Formula & Case & Functional & Remark & Energy change on going from the flat-lying to the heaped or upright form [eV] \\
\hline
a 6-atom Re cluster on bare GaN(10-10) & unreacted with the surface & PBEsol & the same calculation in r2SCAN+rVV10 missed its lab check; a larger cell may hold a lower, longer shape; rests on an intact structure that is metastable against reacting with the surface; the flat form isn't level & 0.38 \\
niobium cluster (n = 5) on a bare TiC(100) substrate & before reaction with the surface & RPBE & the same calculation in r2SCAN+rVV10 missed its lab check & 0.56 \\
Sn_4/F-TiN(111) (full F layer on the next N sites) & before reaction with the surface & RPBE & the same calculation in r2SCAN+rVV10 missed its lab check; an idealized termination & 0.02 \\
a 6-atom Mg cluster on bare β-Mo2N(001) & unreacted with the surface & PBEsol & the same calculation in r2SCAN+rVV10 missed its lab check; a larger cell may hold a lower, longer shape & 1.18 \\
Sn_6 cluster on clean Si-Co-Si-trilayer-terminated CoSi2(111) & before reaction with the surface & RPBE & the same calculation in r2SCAN+rVV10 missed its lab check; a larger cell may hold a lower, longer shape & 0.93 \\
cluster of 4 Ru atoms on α-cristobalite SiO2(101) terminated by 2.4 OSi(CH3)3 and 2.4 OH groups per square nanometer & before reaction with the surface & rev-vdW-DF2 & the same calculation in r2SCAN+rVV10 missed its lab check; may include a change of the surface itself; an atom lies within the surface; the flat form isn't level & 0.10 \\
bismuth cluster (n = 6) on a monolayer WS2 support & before reaction with the surface & HSE06+D3(BJ)//r2SCAN+rVV10 & the same calculation in r2SCAN+rVV10 missed its lab check; the program warned about an electronic state & -1.97 \\
antimony cluster containing 6 atoms, supported on aluminum(111) & before reaction with the surface & PBEsol & the same calculation in r2SCAN+rVV10 missed its lab check & 0.57 \\